- CsK2Sc(PO4)2 (space group P-3m1), at 300 K: DFT (r2SCAN) median free path of the heat carriers 3.3 nm, thermal-conductivity-weighted median phonon lifetime 1.4 ps
- ThFe₄P₁₂ (space group Im3̄, #204), at 600 K: DFT (r2SCAN) median free path of the heat carriers 18 nm